{"formula": "C13H14N4O4", "sg": "P-1", "xc": "r2SCAN+rVV10", "splitting of the top two valence bands [eV]": 0.25}
{"formula": "AlIn2Au8", "sg": "Immm", "xc": "DFT-r2SCAN", "5d-projected electron count per Au site in the occupied bands": 9.7, "barycentre of the filled part of the Au 5d band referenced to the Fermi energy [eV]": -4.81, "5s-projected electron count per In site in the occupied bands": 1.3, "barycentre of the filled part of the In 5s band referenced to the Fermi energy [eV]": -6.28, "5p-projected electron count per In site in the occupied bands": 2.4, "barycentre of the filled part of the In 5p band referenced to the Fermi energy [eV]": -3.96}
{"formula": "SnBa2Te4", "sg": "P21/c", "case": "Sn-119 Mossbauer data", "xc": "r2SCAN+rVV10", "δIS (Sn, rel. to CaSnO3 or SnO2) [mm/s]": 1.87, "Mössbauer quadrupole splitting of tin [mm/s]": 0.24, "principal component of the electric field gradient at the tin site [×10²¹ V/m²]": -2.55, "asymmetry parameter η of the Sn EFG tensor": 0.97}
{"formula": "NbSi", "sg": "P212121", "xc": "DFT-r2SCAN", "minimum Si–Si interatomic distance [Å]": 2.45, "NN Nb–Si separation [Å]": 2.55}
{"formula": "Sc2TeS", "sg": "P63/mmc", "xc": "DFT-r2SCAN", "unscreened free-carrier plasma energy ħω_p [eV]": 2.16, "unscreened plasma energy (minimum over polarisation directions) [eV]": 1.50, "lowest plasmon frequency [eV]": 18.51, "αs (opaque sample) [%]": 49, "luminous transmittance of a 10 nm thick film [%]": 39, "energy width ΔE of the hyperbolic window [eV]": 0.00}
{"formula": "Ir3Ni", "sg": "Cmmm", "xc": "DFT-r2SCAN", "3d-projected electron count per Ni site in the occupied bands": 8.7, "barycentre of the filled part of the Ni 3d band referenced to the Fermi energy [eV]": -2.34, "5d-projected electron count per Ir site in the occupied bands": 7.9, "barycentre of the filled part of the Ir 5d band referenced to the Fermi energy [eV]": -3.69}
{"formula": "Ni2RhIr2", "sg": "P-3m1", "xc": "DFT-r2SCAN", "Ni-site μ_spin magnitude (incl. SOC) [μB]": 0.80, "Rh-site μ_spin magnitude (incl. SOC) [μB]": 0.20, "total spin moment (SOC included) [μB per formula unit]": 1.51}
{"formula": "Bi4Cu3La3", "sg": "I-43d", "xc": "DFT-HSE06", "computed minimum direct band gap [eV]": 0.60, "computed Eg^SOC [eV]": 0.27, "computed direct band gap with SOC [eV]": 0.41}
{"formula": "winstanleyite (TiTe3O8)", "xc": "r2SCAN + spin-orbit coupling", "valence-band spin splitting Δv [meV]": 0.00, "linear spin-splitting coefficient for holes [eV Å]": 0.00, "magnitude of the conduction-band spin splitting [meV]": 0.00, "conduction-band spin-splitting constant α [eV Å]": 0.00}
{"formula": "WHfO4", "sg": "Cmmm", "xc": "r2SCAN+U", "electron band mass [mₑ]": 1.10}
{"formula": "PbCe2H2", "sg": "I4/mmm", "xc": "DFT-r2SCAN", "resistivity–mean free path product along the worst axis [×10⁻¹⁶ Ω m²]": 72.3}
{"formula": "Zr3HfC2", "sg": "P-3m1", "xc": "DFT-r2SCAN", "orbital-resolved DOS at EF for Hf 5d (eV⁻¹ per Hf atom)": 0.60, "orbital-resolved DOS at EF for Zr 4d (eV⁻¹ per Zr atom)": 0.71, "orbital-resolved DOS at EF for C 2p (eV⁻¹ per C atom)": 0.10}
{"formula": "CuCoSrGe2", "sg": "I-4m2", "xc": "DFT-r2SCAN", "shear modulus G [GPa]": 52.0, "Young's modulus [GPa]": 127, "Poisson's ratio (μ)": 0.23, "density ρ [g/cm^3]": 6.48, "hydrostatic bulk modulus [GPa]": 76.6, "elastic anisotropy index Aᵁ": 0.51}
{"formula": "GaRhBa", "sg": "P213", "xc": "DFT-r2SCAN", "formation enthalpy [eV atom⁻¹]": -0.59}
{"formula": "La4SiPBr2", "sg": "P2/m", "xc": "r2SCAN+rVV10", "R at λ = 450 nm [%]": 26, "R at λ = 550 nm [%]": 23, "R at λ = 633 nm [%]": 22, "R at λ = 650 nm [%]": 22}
{"formula": "YPtSn2", "sg": "Cmcm", "xc": "DFT-r2SCAN", "CIELAB lightness L*": 77, "CIE 1976 a* coordinate": 1, "b* value": 2, "metric chroma C*ab": 2}
{"formula": "K2Ce2CoO6", "sg": "C2/m", "xc": "r2SCAN+U", "computed energy band gap [eV]": 2.18}
{"formula": "chursinite (Hg3AsO4)", "xc": "DFT-r2SCAN", "5d-projected electron count per Hg site in the occupied bands": 9.9, "Hg 5d-band center vs. VBM (occupied states) [eV]": -5.75, "4s-projected electron count per As site in the occupied bands": 0.5, "As 4s-band center vs. VBM (occupied states) [eV]": -9.39, "4p-projected electron count per As site in the occupied bands": 1.2, "As 4p-band center vs. VBM (occupied states) [eV]": -5.36}
{"formula": "Tl2Cu2SeS3", "sg": "C2", "xc": "DFT-r2SCAN", "average Bader volume of Tl [Å³]": 25.0, "average Bader volume of Cu [Å³]": 14.4, "average Bader volume of Se [Å³]": 29.2, "average Bader volume of S [Å³]": 25.6}
{"formula": "Bi2TbNa3S6", "sg": "C2/m", "xc": "r2SCAN shifted to the HSE06 gap", "refractive index along c* at a wavelength of 589 nm": 2.67, "real part of the refractive index for E ∥ a at 589 nm": 2.95, "b-axis refractive index at 589 nm": 2.96}
{"formula": "Ca2PdAl3", "sg": "P63/mmc", "xc": "DFT-r2SCAN", "orbital-resolved DOS at EF for Ca 3d (eV⁻¹ per Ca atom)": 0.29, "orbital-resolved DOS at EF for Pd 4d (eV⁻¹ per Pd atom)": 0.15, "orbital-resolved DOS at EF for Al 3p (eV⁻¹ per Al atom)": 0.38}
{"formula": "Sc6SiAs2Se3", "sg": "C2/m", "xc": "DFT-r2SCAN", "NN Sc–Si separation [Å]": 2.65, "NN Sc–As separation [Å]": 2.69, "NN Sc–Se separation [Å]": 2.78}
{"formula": "NpO2Cl2", "sg": "Pnma", "xc": "DFT-r2SCAN", "net magnetic moment μ [Bohr magnetons per atom]": 0.00}
{"formula": "Cu3Ba2NaS5", "sg": "C2/m", "xc": "DFT-r2SCAN", "electron band mass [mₑ]": 0.59}
{"formula": "OsRbCs2O4", "sg": "C2", "xc": "DFT-r2SCAN", "Os magnetic moment [μB]": 0.33}
{"formula": "AlHf2ScC", "sg": "P4/mmm", "xc": "DFT-r2SCAN", "cell volume per atom [Å³/atom]": 17.7}
{"formula": "Tb3OsO7", "sg": "Cmcm", "xc": "DFT-r2SCAN", "electron effective mass along the c axis [mₑ]": 0.62, "me*[100] [mₑ]": 6.4, "electron effective mass me* along the b direction [mₑ]": 13}
{"formula": "Al3CoHf2", "sg": "P63/mmc", "xc": "DFT-r2SCAN", "computed Eg^SOC [eV]": 0.00}
{"formula": "Sn4La", "sg": "Imma", "xc": "DFT-r2SCAN", "⟨q_Bader⟩(La) [e]": 1.36, "⟨q_Bader⟩(Sn) [e]": -0.34}
{"formula": "Sr2Ca2Zn", "sg": "I4/mmm", "xc": "DFT-r2SCAN", "resistivity–mean free path product along the worst axis [×10⁻¹⁶ Ω m²]": 19.2, "spin polarization P of the electric current [%]": -5}
{"formula": "K2LaSmS4", "sg": "P2/m", "xc": "r2SCAN+rVV10", "electron effective mass mn* (density of states) [mₑ]": 0.88, "conduction-band effective DOS at 300 K [per cm³]": 2.1e+19, "energy separation to the next conduction band [eV]": 0.06, "mh [mₑ]": 1.2, "density of states effective mass of holes [mₑ]": 1.8, "NV (300 K) [per cm³]": 6.1e+19}
{"formula": "Ac2SiCl2", "sg": "P-3m1", "xc": "r2SCAN+rVV10", "3p-projected electron count per Cl site in the occupied bands": 5.3, "Cl 3p-band center vs. VBM (occupied states) [eV]": -4.95}